compound	space group	system	theory	theoretical minimum direct band gap [eV]
disodium cyanamide (Na2CN2)	C2/m, no. 12	(010) surface plane, slab thickness = 9.9 Å	PBEsol	2.970